First-principles data

r2SCAN+rVV10 gives ZrAuGa2 [P4/mmm, No. 123] a bulk modulus K of 131 GPa.